## InSeTeTl (space group Ima2), +2% biaxial strain parallel to (010)
rSCAN results
calculated minimum vertical band gap: 0.837 eV